DFT results

AuPt2Mn (space group P4/mmm, tetragonal) by DFT (r2SCAN) => imaginary part of the dielectric constant due to interband transitions at 3 eV 15, imaginary part of the dielectric constant due to interband transitions at 5 eV 6.1